First-principles data

At the hybrid DFT (HSE06) level, CaCu₂GeTe₄ (I-42m) (-2.4% biaxial strain in the (100) plane, other dimensions held) shows a computed bandgap energy of 1.3 eV.
At the DFT (r2SCAN) level, Mg₂ScCu₃ intermetallic (P4/mmm) shows a volume of 16 Å^3/atom.
According to r2SCAN+SOC, ScV2Ga4 (I4/mmm) has a formation enthalpy of -0.5 eV per atom.
At the hybrid DFT (HSE06) level, LuSc₃In₄ intermetallic (I4/mmm) shows a volume of 23 Å^3/atom.
At the DD-RSH-CAM+SOC level, Ca₂LaTaO₆ (calcium lanthanum tantalum oxide) (R-3) (on the lattice of Sr2LaTaO6) shows a computed smallest direct gap of 6.591 eV.
At the DFT (PBEsol) level, Zr₄PdPt₃Ge₄ (zirconium palladium platinum germanide) (P-43m) (remark: doubtful) shows a mean electronic dielectric constant ε∞ of 17.62 and a long-wavelength refractive index n∞ averaged over polarisation directions of 4.197.
At the TM level, La₂CN₂O₂ (P-3m1) (remark: doubtful) shows an effective mass of electrons of 1.30 m_0.
According to DFT (LDA), MgTiN₂ (magnesium titanium nitride) (I4₁/amd) has a computed bandgap energy of 0.0 eV.
At the hybrid DFT (HSE06) level, ordered Cs₀.₅K₀.₅AuSe (Amm2) shows a volume of 36 Å^3/atom.
At the DFT (PBEsol) level, ordered Mg₀.₂₅Cd₀.₇₅S₀.₅Te₀.₅ (Pm) shows a bulk elastic modulus of 47 GPa.
At the rigid-ion Morse (force field) level, TiSnO₄ (titanium tin oxide) (I-4m2) (+4.5% biaxial strain in the (001) plane) shows a strain energy per atom of 47.30 meV/atom and a mean biaxial stress (tension positive) of 12.81 GPa.
According to hybrid DFT (HSE06), AgCd2GaTe4 (I-42m) has a volume of 33 Å^3/atom.